AlAsO4 (Cmmm), fluorine on the oxygen site (F_O) (next to 2 Al and 1 As), 1 in 32 / GGA-PBEsol / energy of substitution: 0.27 eV
tantalum tungsten molybdenum carbide (Ta2WMoC4) (P3m1), niobium on the tantalum site (Nb_Ta) (site 1 of 2), 1 in 8 / r2SCAN meta-GGA / energy of substitution: 0.10 eV
strontium platinum palladium arsenide (SrPtPd2As) (C2/m), lanthanum on the strontium site (La_Sr), 1 in 6 / AM05 (remark: doubtful: it includes the strain energy of another functional's geometry) / energy of substitution: -1.10 eV
intermetallic Cu3Sn (P6_3/mmc), germanium on the tin site (Ge_Sn), 1 in 6 / r2SCAN meta-GGA / energy of substitution: 0.12 eV
HfRh2Ga (I4/mmm), Ru substituting for Rh, 1 in 16 / GGA-PBEsol / energy of substitution: 0.55 eV
Ag2HgSiSe3Te (Cm), antimony on the selenium site (Sb_Se) (site 2 of 2), 1 in 12 / optPBE-vdW (remark: doubtful: it includes the strain energy of another functional's geometry) / energy of substitution: 1.06 eV
Ti3Si5C8 (Pm), nitrogen on the carbon site (N_C) (site 3 of 8), 1 in 16 / HSE06 hybrid DFT / energy of substitution: -2.02 eV
fluorite-type PtAl2 (Fm-3m), manganese on the platinum site (Mn_Pt), 1 in 8 / HSE06 hybrid DFT / energy of substitution: 4.12 eV